Simulation summary

According to r²SCAN, Zn2CoFe (space group P4mm, no. 99) has a ΔHf of 0.0 eV/atom.
According to r²SCAN, NiNb4As (space group P4/mcc, no. 124) has a ΔHf of -0.3 eV/atom.